{"formula": "Tl2Sr3H2", "sg": "I4/mmm", "xc": "r²SCAN+rVV10, from the Fermi surface", "mean plasma frequency [eV]": 4.47}
{"formula": "SnTi4N3", "sg": "P6_3/mmc", "xc": "r²SCAN, from the Fermi surface", "mean plasma frequency [eV]": 3.77}
{"formula": "Mo3Hf3SiAs2", "sg": "P-62m", "xc": "r²SCAN, from the Fermi surface", "mean plasma frequency [eV]": 2.54}
{"formula": "Bi6NiBr", "sg": "Cm", "xc": "r²SCAN+rVV10, from the Fermi surface", "mean plasma frequency [eV]": 2.20}
{"formula": "MgSrSi", "sg": "P4/nmm", "xc": "a sum over the Fermi surface (r²SCAN on LDA's structure, without spin-orbit coupling)", "mean plasma frequency [eV]": 0.79, "lowest plasma frequency of any direction [eV]": 0.39, "highest plasma frequency of any direction [eV]": 0.93, "root-mean-square Fermi velocity [10⁵ m/s]": 3.69, "resistivity times mean free path [10⁻¹⁶ Ω m²]": 314.7, "resistivity times mean free path, along the best axis [10⁻¹⁶ Ω m²]": 233.7}
{"formula": "Mn5Si3-type Y5Si3", "xc": "r²SCAN+rVV10, from the Fermi surface", "mean plasma frequency [eV]": 1.68}
{"formula": "ZrGeSb", "sg": "P4/nmm", "xc": "r²SCAN, from the Fermi surface", "mean plasma frequency [eV]": 4.40}
{"formula": "Sr3Ge2N2", "sg": "P2_1/m", "xc": "r²SCAN, from the Fermi surface", "mean plasma frequency [eV]": 2.29}
{"formula": "Pt2Li5", "sg": "Ibam", "xc": "r²SCAN+rVV10, from the Fermi surface", "mean plasma frequency [eV]": 4.63}
{"formula": "Re2C", "sg": "P63/mmc", "xc": "r²SCAN+rVV10, from the Fermi surface", "mean plasma frequency [eV]": 6.29}
{"formula": "ordered CuSe0.75S0.25", "sg": "P-43m", "xc": "r²SCAN, from the Fermi surface", "mean plasma frequency [eV]": 4.90}
{"formula": "PaB12", "sg": "Fm-3m", "xc": "r²SCAN, from the Fermi surface", "mean plasma frequency [eV]": 4.21}